Simulation summary

[r2SCAN] V2CP MAX phase [P63/mmc], neutral V vacancy, V-rich: formation energy before relaxation = 3.92 eV, variation of the total magnetic moment = 0.0 μ_B
[r2SCAN with HSE06 band edges] SrSnTeO6 [P312], N on O's site: number of unpaired spins in charge state +1 = 2, number of unpaired spins in charge state 0 = 1, number of unpaired spins in charge state -1 = 0.00
[r2SCAN with HSE06 band edges] CuMgVO4 [Cmcm], O vacancy, site 8g at 0.25 0.02 0.25, in the growth that favours it most (remark: further charges may be stable): charge-state +2 formation energy (EF at the VB maximum) = 0.58 eV, charge-state +1 formation energy (EF at the VB maximum) = 2.12 eV, charge-state 0 formation energy (EF at the VB maximum) = 3.53 eV
[r2SCAN] (02-21) Cu3VTe3S surface [R3m, rhombohedral], outermost layer V, subsurface TeS, from the bulk band edges: CBM depth below vacuum = 3.60 eV
[r2SCAN] Al8SbAs7 [F-43m], (100) surface, ending in half a plane of Al over SbAs3, from the bulk band edges: CBM depth below vacuum = 3.93 eV
[r2SCAN with HSE06 band edges] beta-Ga2O3 [C2/m], Br on O's site, site 4i at 0.16 0 0.61 (remark: further charges may be stable): charge-state transition level (1+/0) under the CBM = 0.03 eV
[r2SCAN with HSE06 band edges] alpha-cristobalite GeO2 [P41212], Sb on Ge's site: number of unpaired spins in charge state +1 = 0.00, number of unpaired spins in charge state 0 = 1, number of unpaired spins in charge state -1 = 0.00
[r2SCAN+U+rVV10] CrBr2 (chromous bromide) [C2/m, monoclinic], (20-1) slab, outermost layer Br, subsurface Cr: computed Eg(surface) = 1.62 eV
[r2SCAN] Co2Fe0.25Ti0.75Ga [Fm-3m, cubic], substitutionally disordered alloy: average magnitude of the local Co spin moment (atomic spheres) = 0.95 μ_B, average magnitude of the local Ti spin moment (atomic spheres) = 0.34 μ_B, average magnitude of the local Fe spin moment (atomic spheres) = 2.98 μ_B
[r2SCAN+rVV10] In3GaSb4 [P-43m], neutral In vacancy, In-rich: formation energy before relaxation = 3.08 eV
[r2SCAN with HSE06 band edges] SrZnO2 (strontium zincate) [Pnma, orthorhombic], point defect V_Sr, under the most favorable growth conditions for the defect: charge-state 0 formation energy (EF at the VB maximum) = 4.33 eV, charge-state -2 formation energy (EF at the VB maximum) = 5.20 eV
[r2SCAN with HSE06 band edges] 4H-carborundum, point defect Be_C, lattice site 2a (0 0 0.19), growth environment most favourable for its incorporation (remark: further charges may be stable): charge-state +4 formation energy (EF at the VB maximum) = 1.39 eV, charge-state +3 formation energy (EF at the VB maximum) = 2.15 eV, charge-state +2 formation energy (EF at the VB maximum) = 3.14 eV, charge-state +1 formation energy (EF at the VB maximum) = 4.29 eV, charge-state 0 formation energy (EF at the VB maximum) = 5.36 eV, charge-state -1 formation energy (EF at the VB maximum) = 7.18 eV
[r2SCAN+rVV10] (101) C9H7AgBF4N7 surface [P21/m, monoclinic], outermost layer 2 F, subsurface F, B, 4 H and 4 C, from the bulk band edges: CBM depth below vacuum = 4.01 eV
[r2SCAN+U] CaNiP2O7 [P-1], (001) surface, ending in half a plane of O over half a plane of O and Ca: magnetic moment within the atomic spheres of the uppermost Ni atoms = 1.71 μ_B
[r2SCAN] (10-10) CaAl2Ge2 surface [P-3m1, trigonal], outermost layer a half-occupied layer of Ca, subsurface AlGe: surface energy per unit area = 0.98 J m⁻²
[r2SCAN with HSE06 band edges] OsSbSe [P21/c, monoclinic], point defect P_Se, under the most favorable growth conditions for the defect (remark: further charges may be stable): defect formation energy E^f for a mid-gap Fermi level = 0.12 eV
[r2SCAN+rVV10 with HSE06 band edges] SrIn2S4 [Fddd], Li on Sr's site, site 8b at 0.12 0.12 0.62 (remark: further charges may be stable): number of unpaired spins in charge state 0 = 1, number of unpaired spins in charge state -1 = 0.00
[HSE06] Gd2CuO4 (gadolinium copper oxide) [Cmce, orthorhombic], (111) slab, outermost layer a half-occupied layer of O, subsurface 2 Gd, from the bulk band edges: CBM depth below vacuum = 3.20 eV
[HSE06] trirutile zinc tantalate, point defect Ti_Ta: charge-state transition level (1+/1−) referenced to the VBM = 0.83 eV, charge-state transition level (1+/1−) under the CBM = 3.64 eV, charge-state transition level (1−/2−) referenced to the VBM = 3.70 eV, charge-state transition level (1−/2−) under the CBM = 0.77 eV
[r2SCAN] (011) SrAu2 surface [Imma, orthorhombic], outermost layer SrAu, subsurface Au: mean of the two principal surface stresses (tension positive) = 0.2 N/m
[r2SCAN] α-P3N5 [C2/c], (100) surface, ending in PN2 over PN, PN2 and N, from the bulk band edges: ionization energy = 6.71 eV
[HSE06] (001) Bi2Ga4O9 surface [Pbam, orthorhombic], outermost layer a half-occupied layer of Bi2O2, subsurface 2 O, from the bulk band edges: ionization energy = 5.89 eV
[r2SCAN] Si3N4 (trisilicon tetranitride) [P63/m, hexagonal], diffusion of N-site As via N vacancies, β-phase, q=+1: migration barrier along [0 0 1] = 4.91 eV, highest saddle-point energy for solute jumps = 3.99 eV, upper-bound estimate of the three-dimensional migration energy barrier = 5.15 eV
[r2SCAN with HSE06 band edges] K2LiAlH6 [R-3m, rhombohedral], point defect Ba_K, Wyckoff 6c, x = 0, y = 0, z = 0.13: charge-state transition level (1+/0) referenced to the VBM = 3.59 eV, charge-state transition level (1+/0) under the CBM = 0.10 eV
[HSE06] NaGaBr4 (sodium tetrabromogallate) [Pnma, orthorhombic], (011) slab, outermost layer Br, subsurface Br and Br, from the bulk band edges: CBM depth below vacuum = 3.03 eV
[r2SCAN+rVV10 with HSE06 band edges] BaSe3 (barium triselenide) [P-421m, tetragonal], point defect As_Se, Wyckoff 2c, x = 0, y = 0.5, z = 0.17, in the chemical potential limit that most favors the defect: defect formation energy E^f for a mid-gap Fermi level = 0.78 eV
[r2SCAN] Ag2OF2 [C2/m, monoclinic], point defect V_O⁰, O-rich chemical potentials: formation energy before relaxation = 1.97 eV, variation of the total magnetic moment = 0.0 μ_B
[r2SCAN with HSE06 band edges] Mg2Al4Si5O18 [Cccm], Mg vacancy (remark: further charges may be stable): charge-state transition level (1−/2−) referenced to the VBM = 3.08 eV, charge-state transition level (1−/2−) under the CBM = 3.65 eV
[r2SCAN] (100) Cu4FeGe2S7 surface [C2, monoclinic], outermost layer CuS, subsurface CuS and GeS: magnetic moment within the atomic spheres of the uppermost Fe atoms = 3.21 μ_B
[DD-RSH-CAM] 2H-molybdenum(IV) sulfide, point defect Ir_Mo (remark: further charges may be stable): charge-state transition level (1+/0) referenced to the VBM = 0.47 eV, charge-state transition level (1+/0) under the CBM = 1.01 eV, charge-state transition level (0/1−) referenced to the VBM = 0.83 eV, charge-state transition level (0/1−) under the CBM = 0.65 eV
[r2SCAN] (112) BaPtZnSn2 surface [P4/nmm, tetragonal], outermost layer Pt, subsurface Sn: shift of the outer Pt atoms toward the vacuum, relative to the slab midplane = -0.45 Å
[r2SCAN] C40 tantalum disilicide, isolated Pd solute atom (remark: it replaces Si; with a chemical potential of -0.22 eV for the replaced atom): E_sol relative to the pure solute element = 0.57 eV